Computed values

Sr2InBi5 (space group I4/mmm, tetragonal) by hybrid DFT (HSE06) -> average DOS within approximately ±0.2 eV of the Fermi level 0.507 states/eV per atom
Zr2TiS3Se3 (space group R3, rhombohedral) by vdW-DF3-opt2 (remark: doubtful: it includes the strain energy of another functional's geometry) -> E_f -1.5 eV/atom
AuCuO (space group Cmcm, orthorhombic) by MACE-MPA-0 (machine-learned potential) (remark: doubtful: it relaxed to a cell whose proportions differ from the given one's by over 8%; without LO-TO splitting) -> highest-frequency Γ mode without LO–TO splitting 525 1/cm
C6N12O16 (space group P21/c, monoclinic), at a pressure of 3 GPa by HSE06+D3 -> calculated direct band gap 4.014 eV
SiHBr3 (space group P63, hexagonal), at a pressure of 4 GPa by r2SCANh -> calculated direct band gap 5.626 eV
W2MoSiC4 (space group P3m1, trigonal), P3m1 configuration, 40% heteroatomic pairs by LAK -> average DOS within approximately ±0.4 eV of the Fermi level 0.532 states/eV per atom
CrAg3Te4 (space group P-43m) by PBEsol+DMFT -> highest long-lived on-site d-electron moment in the paramagnetic (PM) phase 2.189 μB, max. instantaneous d moment 2.878 μB
CrMnPt4Al2 (space group P4/mmm, tetragonal) by SevenNet-l3i5 (machine-learned potential) (remark: not the ground state) -> lowest Γ-point phonon frequency excluding acoustic modes (imaginary reported as negative) 51.03 1/cm